Computed values

With PBEsol, we obtain for 2H-CuO2Sc (-1% uniaxial deformation along [1-100]) a static dielectric constant of 13. Calculations on CsKH2Cl4 in I422 with PBEsol yield a static dielectric constant of 11. Calculations on monoclinic GaInSTe in Pm ((001) plane strained biaxially by -1%) with PBEsol (remark: doubtful) yield a static dielectric constant of 23. Calculations on monoclinic Ba2Ga4Se7Te in Pm with PBEsol yield a static dielectric constant of 11. With r²SCAN, we obtain for monoclinic BLuS3 in C2/m a static dielectric constant of 14. Calculations on γ-GeMg2O4 ((001) plane strained biaxially by -1%) with r²SCAN yield a static dielectric constant of 8. Calculations on KAgCdS2 in P2/c with r²SCAN yield a static dielectric constant of 9. With PBEsol, we obtain for MgZn4SeTe4 in Imm2 (remark: doubtful) a static dielectric constant of 11. Calculations on orthorhombic CaCdMg2O4 in Cmmm with PBEsol yield a static dielectric constant of 32. Calculations on B3 AlP (+2.4% uniaxial deformation along [111]) with PBEsol yield a static dielectric constant of 11. As measured, unstrained AlP (zincblende, F-43m) has a static permittivity of 9.8 (298 K). With PBEsol, we obtain for alpha-PbO2-type O2Ti ((001) plane strained biaxially by -0.5%) a static dielectric constant of 67. Experimentally, unstrained O2Ti (phase not stated) has a static permittivity of 100 (same at 1 MHz). With PBEsol, we obtain for tetragonal SeSn in I4/m (remark: doubtful) a static dielectric constant of 18. When SeSn (orthorhombic, distorted NaCl, Pnma) is measured, the static permittivity is 45. Calculations on monoclinic K4Pb2S2SeTe in Pm with PBEsol yield a static dielectric constant of 10. With r²SCAN+D3(BJ), we obtain for tetragonal Bi2CaMgRb2 in P-4m2 (remark: doubtful) a static dielectric constant of 11. Calculations on monoclinic AgCaLaTe3 in P21/m with PBEsol (remark: doubtful) yield a static dielectric constant of 17. With r²SCAN, we obtain for Ba2TeH2 in P-3m1 (at 8 GPa) a static dielectric constant of 9.